First-principles data

Within r²SCAN, K2Sn2O3 (I213) is found to have a CBM effective mass of 0.95 m0. Within r²SCAN, NaZnBN2 (I-4m2) is found to have a CBM effective mass of 0.40 m0. Within r²SCAN, LuCl3 (R-3, No. 148) is found to have a CBM effective mass of 1.84 m0. Within r²SCAN, LiPbSeBr (P4/nmm, No. 129) is found to have a CBM effective mass of 0.25 m0. Within r²SCAN, Co2O3 (R-3c, No. 167) is found to have a CBM effective mass of 2.68 m0. CsAgO2 (Cmcm) was studied in r²SCAN, where its CBM effective mass equals 2.28 m0. Si12O23 (P2_1, No. 4) was studied in r²SCAN, where its CBM effective mass equals 0.73 m0. Within r²SCAN+rVV10, Tl2PbHfSe4 (C2/c, No. 15) is found to have a CBM effective mass of 0.31 m0. Within r²SCAN, NaAg3O2 (Ibam, No. 72) is found to have a CBM effective mass of 1.05 m0. CaSc2O4 (Pnma, No. 62) was studied in r²SCAN, where its CBM effective mass equals 1.05 m0. LaInS2 (R-3m) was studied in r²SCAN, where its CBM effective mass equals 1.63 m0. Within r²SCAN+rVV10, CsYTe2 (R-3m, No. 166) is found to have a CBM effective mass of 0.57 m0. Within r²SCAN, rutile GeO2 (P42/mnm) is found to have a CBM effective mass of 0.27 m0. Within r²SCAN, rock salt CaTe (Fm-3m, No. 225) is found to have a CBM effective mass of 0.37 m0. Within r²SCAN, NbOBr2 (C2) is found to have a CBM effective mass of 0.99 m0. AlSiTe3 (P-31m) (carriers: electrons) was studied in HSE06 with spin-orbit coupling where it matters, where its CBM effective mass equals 0.49 m0. Cs2Te5 (Cmcm, No. 63) was studied in r²SCAN+rVV10, where its CBM effective mass equals 0.35 m0. ilmenite-type TiSnO3 was studied in r²SCAN, where its CBM effective mass equals 1.86 m0. Cr2SeS2 (P-1) was studied in r²SCAN, where its CBM effective mass equals 1.19 m0. Within r²SCAN+rVV10, Rb2Au3TlSb2 (R-3m, No. 166) is found to have a CBM effective mass of 0.19 m0. CuInGeSe4 (I-4, No. 82) was studied in r²SCAN+rVV10, where its CBM effective mass equals 0.14 m0. In2SiS4 (I222, No. 23) was studied in r²SCAN+rVV10, where its CBM effective mass equals 0.74 m0. CuGa2Si2As5 (C2, No. 5) was studied in r²SCAN, where its CBM effective mass equals 0.18 m0. ordered ZnSe0.5S0.5 (Cmmm, No. 65) was studied in r²SCAN, where its CBM effective mass equals 0.18 m0.